According to HSE06, a neutral vacancy on the Te sublattice (V_{Te}) (site 1 of 3) in BeHg₆Te₇ (R3) (28-site supercell, all Δμ = 0 relative to the elemental phases) (remark: doubtful: it includes the strain energy of another functional's geometry) has a defect formation energy of 1.34 eV.

According to PET-MAD-S 1.6 (machine-learned potential), a neutral vacancy on the Au sublattice (V_{Au}) in Au₂InY₂ (P4/mbm) (30-site supercell, all Δμ = 0 relative to the elemental phases) has a defect formation energy of 1.67 eV.

According to PBEsol, a neutral Cd-on-Te antisite (site 1 of 2) in Cd6SSe2Te3 (P-4m2) (24-atom cell, from the pure elements) (remark: doubtful) has a defect formation energy of 3.00 eV.

According to r²SCAN+SOC, a neutral vacancy on the Au sublattice (V_{Au}) in Au₄InZn₃ (P4/mmm) (32-site supercell, all Δμ = 0 relative to the elemental phases) (remark: doubtful: it includes the strain energy of another functional's geometry) has a defect formation energy of 0.18 eV.

According to HSE06, a neutral vacancy on the Ag sublattice (V_{Ag}) in Ag₂CaF₈Ir (P2/m) (36-site supercell, all Δμ = 0 relative to the elemental phases) (remark: doubtful: it includes the strain energy of another functional's geometry) has a defect formation energy of 1.18 eV.

At the SCAN+rVV10 level, a neutral P-on-Al antisite (site 2 of 3) in Ga3Al3PAs5 (P1) (24-atom cell, from the pure elements) (remark: doubtful: it includes the strain energy of another functional's geometry) shows a defect formation energy of 2.96 eV.

At the r²SCAN+D3(BJ) level, a neutral vacancy on the As sublattice (V_{As}) in AsCsNa₂ (Pmmn) (32-site supercell, all Δμ = 0 relative to the elemental phases) shows a defect formation energy of 3.32 eV.

According to PBEsol, a neutral Sb vacancy (site 7 of 7) in Ga2Al5Sb7 (R3m) (42-atom cell, from the pure elements) has a defect formation energy of 3.29 eV.

At the PBEsol level, a neutral C interstitial (Cᵢ) in Al₄PdY₅ (P4/mmm) (40-site supercell, all Δμ = 0 relative to the elemental phases) shows a defect formation energy of -0.33 eV.

At the HSE06 level, neutral interstitial Sr (Srᵢ) in Au₂Ba₅Sr₂ (P3̄m1) (36-site supercell, all Δμ = 0 relative to the elemental phases) (remark: doubtful: it includes the strain energy of another functional's geometry) shows a defect formation energy of 1.52 eV.

At the PET-OMAD-S (machine-learned potential) level, a neutral vacancy on the Pd sublattice (V_{Pd}) (site 3 of 4) in BiPd₈Pt₂ (P1̄) (33-site supercell, all Δμ = 0 relative to the elemental phases) shows a defect formation energy of 0.96 eV.

According to SOGGA, a neutral vacancy on the Ir sublattice (V_{Ir}) in Al₃IrNiRh (P3m1) (36-site supercell, all Δμ = 0 relative to the elemental phases) has a defect formation energy of 1.60 eV.

According to r2SCAN, a neutral vacancy on the Ra sublattice (V_{Ra}) in GeLi₂RaSe₄ (I4̄2m) (32-site supercell, all Δμ = 0 relative to the elemental phases) has a defect formation energy of 7.45 eV.

According to PBEsol, a neutral vacancy on the Zr sublattice (V_{Zr}) (site 3 of 3) in HfN₆Zr₅ (P6̄m2) (48-site supercell, all Δμ = 0 relative to the elemental phases) (remark: doubtful) has a defect formation energy of 4.73 eV.

According to PBEsol, neutral interstitial Y (Yᵢ) in CaSSeY (R3m) (28-site supercell, all Δμ = 0 relative to the elemental phases) has a defect formation energy of 5.09 eV.

At the HSE06 level, a neutral As vacancy (next to 2 Al and 2 In) in InAl3As3Sb (C2) (48-atom cell, from the pure elements) (remark: doubtful: it includes the strain energy of another functional's geometry) shows a defect formation energy of 3.52 eV.

According to PBEsol+D3(BJ), a neutral Ga-on-In antisite (site 1 of 4) in In4Ga4Se5Te3 (Pm) (32-atom cell, from the pure elements) (remark: doubtful: it includes the strain energy of another functional's geometry) has a defect formation energy of -0.01 eV.

According to SCAN+rVV10, a neutral vacancy on the Mg sublattice (V_{Mg}) in CdMgSTe (I2₁2₁2₁) (32-site supercell, all Δμ = 0 relative to the elemental phases) (remark: doubtful: it includes the strain energy of another functional's geometry) has a defect formation energy of 4.62 eV.

At the r2SCAN level, a neutral vacancy on the Al sublattice (V_{Al}) (site 3 of 3) in Al₅In (P4/mmm) (54-atom cell, In-rich growth conditions) shows a defect formation energy of 0.31 eV.

According to AM05, a neutral vacancy on the In sublattice (V_{In}) (site 3 of 5) in As₄Ga₂In₅P₃ (Cm) (42-site supercell, all Δμ = 0 relative to the elemental phases) (remark: doubtful: it includes the strain energy of another functional's geometry) has a defect formation energy of 3.68 eV.

According to r2SCAN, a neutral H interstitial (Hᵢ) in Ta₃W (R3̄m) (32-atom cell, W-rich growth conditions) has a defect formation energy of -0.25 eV.

According to PBEsol, a neutral H interstitial (Hᵢ) in Ag₂GeSnTe₄ (Fmm2) (32-site supercell, all Δμ = 0 relative to the elemental phases) has a defect formation energy of 0.49 eV.

According to r2SCAN, a neutral Ti-on-Al antisite in TiAlN (I-4m2) (30-atom cell, from the pure elements) has a defect formation energy of -1.99 eV.

According to HSE06, a neutral Sb-on-Bi antisite in Ca4Bi2Sb (I-42d) (28-atom cell, from the pure elements) (remark: doubtful: it includes the strain energy of another functional's geometry) has a defect formation energy of -0.33 eV.

According to HSE06, a neutral O vacancy (next to 2 Nb) in LiBa3Nb2O9 (P-3m1) (45-atom cell, from the pure elements) (remark: doubtful: it includes the strain energy of another functional's geometry) has a defect formation energy of -2.10 eV.

At the MACE-MPA-0 (machine-learned potential) level, a neutral vacancy on the Si sublattice (V_{Si}) (site 3 of 11) in CGe₄Si₁₁ (Pm) (32-site supercell, all Δμ = 0 relative to the elemental phases) shows a defect formation energy of 2.31 eV.

At the PET-OMAD-S (machine-learned potential) level, a neutral Cu antisite on the Mg site (Cu_{Mg}) in Cu₂La₂Mg (P4/mbm) (30-site supercell, all Δμ = 0 relative to the elemental phases) (remark: doubtful: it relaxed to a cell whose proportions differ from the given one's by over 8%) shows a defect formation energy of 0.53 eV.

According to HSE06, a neutral Fe-on-Mo antisite in CsFeMo2O8 (P-3) (36-atom cell, from the pure elements) (remark: not the ground state; doubtful: it includes the strain energy of another functional's geometry) has a defect formation energy of 6.50 eV.

According to BEEF-vdW, a neutral vacancy on the Al sublattice (V_{Al}) (site 3 of 3) in Al₅IrRh₄ (P4/mmm) (40-site supercell, all Δμ = 0 relative to the elemental phases) (remark: doubtful: it includes the strain energy of another functional's geometry) has a defect formation energy of 1.95 eV.

According to r2SCAN, a neutral Mg antisite on the Li site (Mg_{Li}) in FrLiMgTe₂ (I4̄m2) (25-site supercell, all Δμ = 0 relative to the elemental phases) has a defect formation energy of 2.11 eV.

According to r2SCAN, a neutral Pt antisite on the Zn site (Pt_{Zn}) in Pt₇Sr₃Zn₂ (C2/m) (48-site supercell, all Δμ = 0 relative to the elemental phases) has a defect formation energy of 0.74 eV.

At the r²SCAN+D3(BJ) level, a neutral vacancy on the Zn sublattice (V_{Zn}) (12-fold site) in CaZn₂ (P6₃/mmc) (36-atom cell, Zn-rich growth conditions) shows a defect formation energy of 1.25 eV.